Within r²SCAN, CsLiHfBr4Cl2 (C2) (remark: doubtful) is found to have a conduction-band effective mass of 3.05 m₀.
Cu6SnWSe8 (F-43m) was studied in r²SCAN, where its conduction-band effective mass equals 0.10 m₀.
SrLa2F8 (C2/m) was studied in GGA-PBEsol (remark: doubtful), where its conduction-band effective mass equals 1.85 m₀.
Cs2Li3I5 (C2/m) was studied in WC, where its conduction-band effective mass equals 0.31 m₀.
Mg2HgO3 (R-3m) was studied in r²SCAN, where its conduction-band effective mass equals 0.42 m₀.
Within MS2, Sr2AlVO6 (Fm-3m) (remark: doubtful) is found to have a conduction-band effective mass of 1.31 m₀.
Na3LiSe2 (P-4m2) was studied in BEEF-vdW, where its conduction-band effective mass equals 0.26 m₀.
Within HSE, SnSi7Ge2 (Cm) (remark: doubtful) is found to have a conduction-band effective mass of 0.26 m₀.
Within LDA+U, MgLa2SiO6 (R-3) is found to have a conduction-band effective mass of 0.88 m₀.
Within r²SCAN, GaAl3AsSb3 (R3m) is found to have a conduction-band effective mass of 0.10 m₀.
BaSrSeTe (R3m) was studied in SCAN+rVV10, where its conduction-band effective mass equals 0.39 m₀.
Within GGA-PBEsol, BeZnGe2P2As2 (P1) (remark: doubtful) is found to have a conduction-band effective mass of 0.41 m₀.
Ca2CdI6 (C2/m) was studied in DFT-LDA (remark: doubtful), where its conduction-band effective mass equals 0.30 m₀.
Within r²SCAN, Be3ZnSeTe3 (Pm) is found to have a conduction-band effective mass of 0.30 m₀.
CsK3H4S4 (R3m) was studied in GGA-PBEsol, where its conduction-band effective mass equals 0.38 m₀.
BaMg2S3 (Immm) was studied in r²SCAN, where its conduction-band effective mass equals 0.45 m₀.
CdGaAsS (R3m) was studied in r²SCAN, where its conduction-band effective mass equals 0.07 m₀.
Within WC, NaTlBa2Br6 (R3) is found to have a conduction-band effective mass of 1.25 m₀.
Within DFT-LDA, Rb2K2BeAs2 (R-3m) is found to have a conduction-band effective mass of 0.25 m₀.
Within r²SCAN, Mg3ZnS4 (R-3m) is found to have a conduction-band effective mass of 0.35 m₀.
Al4AsSb3 (Amm2) was studied in MS-PBEl, where its conduction-band effective mass equals 0.15 m₀.
Ag3NbSe4 (P-43m) was studied in AM05, where its conduction-band effective mass equals 1.20 m₀.
Ca2Zn3Se3TeS (Cm) was studied in r²SCAN, where its conduction-band effective mass equals 0.21 m₀.
Within r²SCAN, AuAsO4 (I-4) is found to have a conduction-band effective mass of 2.05 m₀.
In5P4As (I-4) was studied in GGA-PBEsol, where its conduction-band effective mass equals 0.03 m₀.
Within r²SCAN, HfPdGe (F-43m) is found to have a conduction-band effective mass of 0.66 m₀.
MgHg2Zn2S5 (R3m) was studied in MGGAC, where its conduction-band effective mass equals 0.20 m₀.
Within GGA-PBEsol, InGa5AlAs7 (R3m) (remark: doubtful: the gap is so narrow that the bands may be inverted) is found to have a conduction-band effective mass of 0.03 m₀.
Within GGA-PBEsol, LaCuO3 (Ama2) is found to have a conduction-band effective mass of 2.75 m₀.
HfZrN2Se (C2/m) was studied in r²SCAN, where its conduction-band effective mass equals 0.42 m₀.
Within GGA-PBEsol, Pb4CdSTe4 (R-3m) (remark: doubtful) is found to have a conduction-band effective mass of 0.17 m₀.
Within DFT-LDA, CaBiS2Br (C2/m) is found to have a conduction-band effective mass of 0.36 m₀.